Simulation summary

formula  space group  theory  remark  energy relative to the composition-weighted average of TiB2 and ZrB2 in their P6/mmm forms [meV/atom]
ZrTi2B6  #166  r2SCAN meta-GGA  doubtful: it includes the strain energy of another functional's geometry  45.41